WC run on NbSSe (P63mc, #186) finished: density of states within about 0.2 eV of the Fermi level = 0.907 states/eV per atom
DFT (PBEsol) run on PdAuSn8, slab cut parallel to the (010) plane, film thickness ~12 Å, plane indexed on the ordered lattice, Bi replacing the outermost Sn atoms (remark: doubtful) finished: density of states within about 0.2 eV of the Fermi level = 0.559 states/eV per atom
DFT-LDA run on NaTl-type lithium aluminide finished: density of states within about 0.2 eV of the Fermi level = 0.177 states/eV per atom, mean Fermi velocity = 5.485 10⁵ m/s
DFT (PBEsol) run on cadmium selenide, slab cut parallel to the (110) plane, thickness ≈ 8 Å, Te substituted for the outermost Se (remark: doubtful) finished: density of states within about 0.2 eV of the Fermi level = 0.254 states/eV per atom
DFT (PBEsol) run on (1 0 0)-oriented SrAl4 surface (I4/mmm, #139), d_slab = 6.6 Å finished: density of states within about 0.2 eV of the Fermi level = 0.572 states/eV per atom
revPBE run on Cu (Fm-3m), (001) surface, 10.7 Å film finished: density of states within about 0.2 eV of the Fermi level = 0.290 states/eV per atom
r2SCAN+rVV10 run on titanium monosilicide (Cmmm, #65) finished: density of states within about 0.2 eV of the Fermi level = 0.524 states/eV per atom, mean Fermi velocity = 4.874 10⁵ m/s
DFT (PBEsol) run on Mn2ZnAl (P4/mmm, #123) finished: density of states within about 0.2 eV of the Fermi level = 0.691 states/eV per atom, mean Fermi velocity = 3.753 10⁵ m/s, spin polarisation near the Fermi level = -46.34 %, shear modulus (Hill average) = 76.60 GPa, Young's modulus (Hill average) = 193.3 GPa, elastic constant C11 = 255.3 GPa
DFT-LDA run on HfMoCN (P3m1), (11-20) surface, 7.4 Å film finished: density of states within about 0.2 eV of the Fermi level = 0.560 states/eV per atom
DFT (PBEsol) run on beta-MoB2 (R-3m), (11-20) surface, 4.5 Å film finished: density of states within about 0.2 eV of the Fermi level = 0.348 states/eV per atom
DFT (r2SCAN) run on LiMoC2 (R-3m, #166) finished: density of states within about 0.2 eV of the Fermi level = 0.333 states/eV per atom, mean Fermi velocity = 4.603 10⁵ m/s
DFT (PBEsol) run on cubic Mn3Ga (Fm-3m) (remark: not the ground state) finished: density of states within about 0.2 eV of the Fermi level = 1.329 states/eV per atom, mean Fermi velocity = 1.531 10⁵ m/s, spin polarisation near the Fermi level = 29.64 %, largest spin moment on one atom = 1.150 μB; vs measured: Mn3Ga (D0_22, I4/mmm): ordered moment 3.29 μB (for Mn, 2b site, total magnitude, tilted 21 deg from c-axis, neutron diffraction)
DFT (PBE) run on ZnSiSb2 (P3m1, #156) finished: density of states within about 0.2 eV of the Fermi level = 0.308 states/eV per atom
DFT (PBEsol) run on VGaSb (P3112) finished: density of states within about 0.2 eV of the Fermi level = 0.699 states/eV per atom, spin polarisation near the Fermi level = 18.97 %, largest spin moment on one atom = 0.310 μB
DFT (PBEsol) run on CaN2 (I4/mmm), (100) surface, 10.6 Å film finished: density of states within about 0.2 eV of the Fermi level = 0.445 states/eV per atom
DFT (PBE) run on zinc silicon phosphide (R3m, #160) finished: density of states within about 0.2 eV of the Fermi level = 0.133 states/eV per atom